At the MACE-MPA-0 (machine-learned potential) level, Ni2Pd2GeSi3 (Pm, monoclinic) (-0.75% biaxial strain in the (001) plane) shows a mean atomic volume of 13.7 Å³/atom.
According to PBE, NiCo2Ir (P4/mmm, tetragonal) (at 8 GPa) has an a-axis length of 2.574 angstrom, a c lattice constant of 6.975 angstrom, a D_calc of 13.25 g/cm^3, an average nearest-neighbor distance of 2.491 angstrom, a smallest first-neighbour distance of iridium of 2.574 angstrom and a distance from Ir to its farthest first-shell neighbor of 2.579 angstrom.